First-principles data

When the aqueous oxidation of the Ga-Sb bond of Ga(OH)2(H2O)-SbH2 (a cluster model of GaSb) by Br2 (3 further explicit waters, etchant at 1 mol/L) is calculated with LC-ωPBE-D3(BJ)/SMD//B3LYP-D4 (remark: this method missed its lab check; includes the metal's uptake of water; the metal may hold too few waters), the G_rel of the reactant complex (RC) at 25 °C, with the infinitely separated reactants set to zero is 38.3 kJ mol⁻¹ and the G(product complex) − G(separated reactants) at 25 °C is -271.7 kJ mol⁻¹.
When substitutional H on the C site (HC) in monoclinic B4C in Cm, monoclinic (Wyckoff 2a site, 4-fold coordinated by B, mean neighbour distance 1.56 Å) is calculated with DFT-r2SCAN, the closest hydrogen–boron distance, charge state +1 is 1.27 angstrom, the Δr(H) from the lattice site, q = +1 is 0.91 angstrom, the closest hydrogen–boron distance, charge state 0 is 1.30 angstrom, the Δr(H) from the lattice site, q = 0 is 0.93 angstrom, the closest hydrogen–boron distance, charge state -1 is 1.25 angstrom and the Δr(H) from the lattice site, q = -1 is 0.95 angstrom.
We ran optB88-vdW//rev-vdW-DF2 on the decomposition of surface-bound HCOOH to surface-bound HCOO and hydrogen adatom on Mo(321) (remark: not checked against measurements) and found that its reaction energy at infinite separation of the adsorbed species is -1.49 eV.
We ran ωB97M-V/SMD//B3LYP-D4 with 12 explicit outer waters plus a DLPNO-CCSD(T) correction found without them on the aqueous equilibrium [Ga(H2O)6]³⁺ + C4H5NO4²⁻ ⇌ [Ga(C4H5NO4)(H2O)3]⁺ + 3 H2O (ligand, in any protonation state: L-aspartate) (remark: the same calculation in ωB97M-V/SMD missed its lab check; the method's mean absolute error on like measurements is 2.3 log units) and found that its lg K for complex formation at 25 °C is 18.3.
When a Zn atom (bonded to 4 O; 3.74 Å from the defect) at interstitial H (charge -1; as a hydroxyl; nearest metals Zn at 2.5 Å, Ga at 2.5 Å, In at 2.8 Å, Zn at 2.8 Å and In at 3.0 Å) in amorphous In-Ga-Zn-O (In:Ga:Zn = 2:2:1) is calculated with DFT-r2SCAN (remark: not checked against measurements; a learned potential made the glass; metals trap two of the electrons, and in HSE06 such forms are almost never as stable as charge +1; without the cell's charged background, about 0.2 eV higher per unit of positive charge; with the core hole its sign may differ), the initial-state zinc 1s core-electron binding energy minus its mean value in the film without defects is -0.05 eV and the initial-state chemical shift of the Zn 1s XPS binding energy from the same atom's defect-free value is -0.04 eV.
When the fcc Cu(111)/hcp Ru(10-10) interface (bottom-up sequence, lattice matching 10:5 (surface cells), largest strain 1.8%, in-plane rotation of close-packed rows 19° per successive crystal) is calculated with DFT-r2SCAN (remark: an idealized interface), the interlayer distance between the lower Cu and the upper Ru is 2.29 angstrom and the shortest Cu–Ru distance across the interface between the lower Cu and upper Ru slabs is 2.51 angstrom.
When an isolated slab with 5 metal-atom layers built from bulk ferroelectric Pca21 HfO2 in the (111) orientation ([001] polar axis, 1×2 in-plane cell, 3 OH⁻ per 90 Å² cell bound to the positive side, each balanced by one H⁺ bound to the negative side) is calculated with r2SCAN+rVV10 (remark: not checked against measurements; sensitive to the arrangement of H), the vacuum level difference between the polar faces (positive minus negative) is 0.84 eV and the ΔIP vs. bare film (bulk VBM reference, mean of both surfaces) is -1.18 eV.
When an isolated pair of neutral Fe and Hf atoms (lowest electronic state found, the interaction energy over the bare nuclei's repulsion) is calculated with scalar-relativistic r2SCAN (remark: not checked against measurements; lacks spin-orbit coupling, which matters here), the φ(r = 1 Å) is 0.00435, the φ(r = 1.1 Å) is 0.00274, the φ(r = 1.2 Å) is 0.00167, the φ(r = 1.3 Å) is 0.000946, the φ(r = 1.4 Å) is 0.000475 and the φ(r = 1.5 Å) is 0.000178.
When an H atom (of a hydroxyl; nearest O at 0.976 and 2.03 Å; its O has Ga at 2.04 Å (which has 5 O), In at 2.26 Å (5 O), In at 2.42 Å (6 O)) at interstitial H (charge +1; as a hydroxyl; nearest metals Ga at 2.5 Å, In at 2.8 Å, In at 2.9 Å, In at 3.0 Å and In at 3.0 Å) in a-InGaZnO4 (low density, 4.75 g/cc) is calculated with LAK on r2SCAN geometries (remark: such values missed their lab check, which had only other elements; a learned potential made the glass; includes a lasting rearrangement of the glass), the nuclear quadrupole coupling constant C_Q of ²H is 0.262 MHz and the electric field gradient asymmetry parameter is 0.04.
When the rupture of the Si–N bond of Si(NHSiH3)3-NH2 (a molecular model of silicon nitride) by the HF2⁻ anion together with the NH4⁺ cation in water (3 extra explicit H2O, [preassociated etchant] = 1 M, associative mechanism) is calculated with ωB97M-V/SMD//B3LYP-D4 (remark: this method missed its lab check), the electronic energy of the entrance-channel complex relative to the separated-reactant asymptote is -63.4 kJ mol⁻¹, the electronic energy ΔE of the first TS (formation of the silicon-fluorine bond) with the isolated reactants as zero is -51.3 kJ mol⁻¹, the electronic energy ΔE of the addition intermediate referenced to the free reactants is -116.1 kJ mol⁻¹, the TS2 electronic energy (Si-N bond breaks, vs. free reactants) is -80.1 kJ mol⁻¹ and the electronic energy of the post-reaction complex with respect to the separated reactants is -94.6 kJ mol⁻¹.
We ran ωB97M-V//ωB97X-D3(BJ) on the gas-phase dissociation SnMeBr2⁻ → SnMeBr + Br⁻ (remark: not checked against measurements) and found that its reaction energy for dissociation at 0 K is 1.88 eV.
We ran HSE06-D3(BJ)//r2SCAN+rVV10 on the reaction Al* + TMEDA(g) → Al(TMEDA)* (TMEDA = tetramethylethylenediamine) at a top Al atom (originally bonded to 5 F) on α-AlF3(01-12) (CN = 5 site) (1.92 nm² supercell) (remark: not checked against measurements) and found that its energy change on ligand uptake is -2.55 eV.